First-principles data

Formula, Space group, Functional, Calculated energy band gap [eV], experimental value
SrBi2O6, P-31m, G0W0 with spin-orbit coupling, 3.34, optical gap 2.0 eV (diffuse reflectance)